First-principles data

| formula | space group | case | functional | remark | result |
|---|---|---|---|---|---|
| gallium zinc oxide (amorphous, 1 Ga per 5 Zn) | - | Zn atom (with a share of the trapped electrons; neighbours O at 1.92, 2.06 and 2.15 Å; nearest metal Zn at 2.45 Å; 2.76 Å from the defect) at interstitial H (charge -1; as a hydroxyl; nearest metals Zn at 2.5 Å, Zn at 2.6 Å, Zn at 2.7 Å, Zn at 2.8 Å and Zn at 2.9 Å) | HSE06 ΔSCF on r²SCAN geometries | not checked against measurements; a learned potential made the glass; metals trap two of the electrons, and in HSE06 such forms are almost never as stable as charge +1; includes a lasting rearrangement of the glass; without the cell's charged background, about 0.2 eV higher per unit of positive charge | core-level Zn 2p binding-energy shift (relative to its element's mean in the defect-free film) 0.15 eV |
| all-amorphous HfO2-on-InGaZn4O7 stack | - | Zn atom (bonded to 4 O at 1.95 to 2.06 Å; 2.6 Å from the defect's centre; 1.8 Å into the amorphous InGaZn4O7 from the interface) at an O vacancy (charge +2; 0.6 Å into the amorphous InGaZn4O7 from the interface) in a stack | PBEsol ΔSCF on HSE06 geometries | atoms' shifts narrowly missed their lab check; one small model of the interface; includes a wider rearrangement of the stack | core-level Zn 2p binding-energy shift (relative to the mean line inside the amorphous InGaZn4O7 without the defect) -0.10 eV; initial-state part of the Zn 2p shift (relative to the mean line inside the amorphous InGaZn4O7 without the defect) -0.04 eV; final-state (screening) part of the Zn 2p shift (relative to the mean line inside the amorphous InGaZn4O7 without the defect) -0.06 eV |
| a-In–Ga–Zn–O with cation ratio In:Ga:Zn = 2:1:1 | - | Zn atom (neighbours O at 1.82, 1.95, 2.01 and 2.12 Å; nearest metal Ga at 2.83 Å; 3.87 Å from the defect) at interstitial H (charge +1; as a hydroxyl; nearest metals Zn at 2.5 Å, In at 2.5 Å, Ga at 2.7 Å, In at 2.7 Å and In at 2.9 Å) | r²SCAN ΔSCF | not checked against measurements; a learned potential made the glass; includes a lasting rearrangement of the glass; without the cell's charged background, about 0.2 eV higher per unit of positive charge | core-level Zn 2p binding-energy shift (relative to its element's mean in the defect-free film) -0.05 eV |
| amorphous In-Ga-Zn oxide (In:Ga:Zn = 2:1:2) | - | metal with a share of the trapped electrons at interstitial H (charge -1; with two electrons trapped on metals) | HSE06 ΔSCF on r²SCAN geometries | not checked against measurements; a learned potential made the glass; without the cell's charged background, about 0.2 eV higher per unit of positive charge; most sites may ionize in a larger cell; most sites include a lasting rearrangement of the glass; most sites are probably less stable than at charge +1 | core-level Zn 2p binding-energy shift (relative to its element's mean in the defect-free film, mean over 13 sites where that is Zn) -0.22 eV; core-level Zn 2p binding-energy shift (relative to its element's mean in the defect-free film, lowest of 13 sites where that is Zn) -0.88 eV; core-level Zn 2p binding-energy shift (relative to its element's mean in the defect-free film, highest of 13 sites where that is Zn) 0.26 eV |
| CuAu-I ordered InGaAs2 | - | Zn-H pair (Zn_Ga–H_i), In and Ga in alternate (001) planes (the real alloy is mostly random), charge 0, atom: Zn with 3 As at 2.39 to 2.42 Å, part of the defect | r²SCAN ΔSCF | such values missed their lab check, which had only other elements; one k-point can split like atoms by about 0.3 eV | core-level Zn 2p binding-energy shift (relative to Zn on Ga's site at charge -1) 0.71 eV; initial-state part of the Zn 2p shift (relative to Zn on Ga's site at charge -1) 0.67 eV; final-state (screening) part of the Zn 2p shift (relative to Zn on Ga's site at charge -1) 0.04 eV |
| amorphous In-Zn oxide (In:Zn = 1:3) | - | Zn atom (neighbours O at 1.90, 2.01 and 2.05 Å; H at 1.62 Å; nearest metal Zn at 2.97 Å; 1.62 Å from the defect) at an O vacancy holding one H (charge -1; as H on metal; the missing O was bonded to 2 In and 1 Zn; nearest metals Zn at 1.9 Å, In at 2.1 Å, In at 2.2 Å, Zn at 2.6 Å and Zn at 2.9 Å) | LAK ΔSCF on r²SCAN geometries | not checked against measurements; a learned potential made the glass; it may ionize in a larger cell; metals trap two of the electrons, and in HSE06 such forms are almost never as stable as charge +1; without the cell's charged background, about 0.2 eV higher per unit of positive charge | core-level Zn 2p binding-energy shift (relative to its element's mean in the defect-free film) -0.12 eV |
| a-In–Ga–Zn–O with cation ratio In:Ga:Zn = 1:2:1 | - | Zn atom (with a share of the trapped electrons; neighbours O at 1.94, 2.01 and 2.02 Å; nearest metal Ga at 2.44 Å; 1.58 Å from the defect) at an O vacancy holding one H (charge -1; as H on metal; the missing O was bonded to 2 In and 1 Ga; nearest metals Zn at 1.6 Å, Ga at 1.7 Å, In at 2.3 Å, In at 2.5 Å and In at 3.7 Å) | r²SCAN ΔSCF | not checked against measurements; a learned potential made the glass; metals trap two of the electrons, and in HSE06 such forms are almost never as stable as charge +1; without the cell's charged background, about 0.2 eV higher per unit of positive charge | core-level Zn 2p binding-energy shift (relative to its element's mean in the defect-free film) -0.31 eV |
| a-In–Ga–Zn–O with cation ratio In:Ga:Zn = 4:2:3 | - | nearest metal to an H on metal at interstitial H (charge -1) | r²SCAN ΔSCF | not checked against measurements; a learned potential made the glass; without the cell's charged background, about 0.2 eV higher per unit of positive charge; some sites include a lasting rearrangement of the glass; most sites probably have a lower form | core-level Zn 2p binding-energy shift (relative to its element's mean in the defect-free film, mean over 8 sites where that is Zn) -0.01 eV |
| amorphous Ga-Zn oxide (Ga:Zn = 1:2) | - | Zn atom (with a share of the trapped electrons; neighbours O at 2.08 and 2.21 Å; H at 1.69 Å; nearest metal Ga at 2.52 Å; 1.36 Å from the defect) at an O vacancy holding one H (charge -1; as H on metal; the missing O was bonded to 1 Ga and 2 Zn; nearest metals Zn at 1.4 Å, Ga at 1.6 Å, Zn at 2.3 Å, Zn at 3.2 Å and Zn at 3.3 Å) | r²SCAN ΔSCF | not checked against measurements; a learned potential made the glass; metals trap two of the electrons, and in HSE06 such forms are almost never as stable as charge +1; without the cell's charged background, about 0.2 eV higher per unit of positive charge | core-level Zn 2p binding-energy shift (relative to its element's mean in the defect-free film) 0.26 eV |
| a-In–Ga–Zn–O with cation ratio In:Ga:Zn = 2:1:3 | - | Zn atom (neighbours O at 1.99, 2.01 and 2.06 Å; H at 1.56 Å; nearest metal Zn at 3.03 Å; 1.56 Å from the defect) at an O vacancy holding two H (charge 0; as two H on metals; the missing O was bonded to 3 In and 1 Zn; nearest metals In at 2.0 Å, In at 2.1 Å, Zn at 2.5 Å, In at 2.6 Å and Zn at 3.2 Å) | r²SCAN ΔSCF | not checked against measurements; a learned potential made the glass | core-level Zn 2p binding-energy shift (relative to its element's mean in the defect-free film) -0.16 eV |
| a-In–Ga–Zn–O with cation ratio In:Ga:Zn = 1:4:1 | - | Zn atom (neighbours O at 1.88, 1.93, 2.07 and 2.08 Å; nearest metal Ga at 2.85 Å; 2.22 Å from the defect) at an O vacancy (charge +2; the missing O was bonded to 1 In, 2 Ga and 1 Zn; nearest metals Ga at 1.9 Å, Zn at 2.2 Å, In at 2.3 Å, Ga at 2.4 Å and Ga at 3.5 Å) | HSE06 ΔSCF on r²SCAN geometries | not checked against measurements; a learned potential made the glass; includes a lasting rearrangement of the glass; without the cell's charged background, about 0.2 eV higher per unit of positive charge | core-level Zn 2p binding-energy shift (relative to its element's mean in the defect-free film) 0.16 eV |
| zinc selenide | - | vacancy-vacancy pair (VZn–VZn), charge -2, atom: Zn with 3 Se at 2.37 to 2.40 Å, 4.3 Å from the defect | PBEsol ΔSCF on r²SCAN geometries | such values missed their lab check, which had only other elements | core-level Zn 2p binding-energy shift (relative to the perfect crystal) 0.12 eV |
| amorphous Ga-Zn oxide (Ga:Zn = 1:1) | - | Zn atom (with a share of the trapped electrons; neighbours O at 1.92, 1.96 and 2.11 Å; nearest metal Ga at 2.42 Å; 2.41 Å from the defect) at interstitial H (charge -1; as a hydroxyl; nearest metals Zn at 2.4 Å, Zn at 2.5 Å, Ga at 2.6 Å, Ga at 2.7 Å and Zn at 2.7 Å) | HSE06 ΔSCF on r²SCAN geometries | not checked against measurements; a learned potential made the glass; metals trap two of the electrons; includes a lasting rearrangement of the glass; without the cell's charged background, about 0.2 eV higher per unit of positive charge | core-level Zn 2p binding-energy shift (relative to its element's mean in the defect-free film) -0.47 eV |
| alpha-Al2O3 | R-3c | F on O's site next to Zn on Al's site, charge -2, atom: Zn with 3 O at 1.98 to 2.53 Å and 1 F at 2.17 Å, part of the defect | PBEsol ΔSCF on r²SCAN geometries | such values missed their lab check, which had only other elements | core-level Zn 2p binding-energy shift (relative to Zn on Al's site at charge -1) -0.47 eV |
| β-gallium oxide | C2/m | Zn-Zr pair (ZnGa–ZrGa), charge 0, on the Ga site with 6 O at 1.94 to 2.07 Å, atom: Zn with 6 O at 1.99 to 2.29 Å, part of the defect | r²SCAN ΔSCF | such values missed their lab check, which had only other elements | core-level Zn 2p binding-energy shift (relative to Zn on Ga's site at charge -1) 0.58 eV; initial-state part of the Zn 2p shift (relative to Zn on Ga's site at charge -1) 0.62 eV; final-state (screening) part of the Zn 2p shift (relative to Zn on Ga's site at charge -1) -0.04 eV |
| a-In–Ga–Zn–O with cation ratio In:Ga:Zn = 1:1:2 | - | Zn atom (neighbours O at 2.03, 2.03, 2.05 and 2.15 Å; H at 1.76 Å; nearest metal Zn at 2.75 Å; 1.76 Å from the defect) at interstitial H (charge -1; as H on metal; nearest metals Zn at 1.8 Å, Zn at 1.8 Å, Zn at 2.5 Å, Zn at 2.7 Å and In at 3.0 Å) | LAK ΔSCF on r²SCAN geometries | not checked against measurements; a learned potential made the glass; usually not the lowest form at this charge; without the cell's charged background, about 0.2 eV higher per unit of positive charge | core-level Zn 2p binding-energy shift (relative to its element's mean in the defect-free film) -0.28 eV |